Simulation summary

Sr3HfTi2O9 [P4/mmm], +2.25% shear strain between [100] and [001] / PBE / shear stress: 2.147 GPa
I1 La2 Mn2 [P6̄m2], strained +4.5% in shear between [11̄00] and [0001] / PBEsol / shear stress: 1.411 GPa
Hf1 O8 Ti3 [P4̄m2], strained +4.5% in shear between [110] and [001] / GFN1-xTB (tight binding) / shear stress: 2.211 GPa
C1 Cs1 N1 S1 [Pnma], strained +2.4% in shear between [010] and [001] / PBEsol+D3(BJ) / shear stress: 0.055 GPa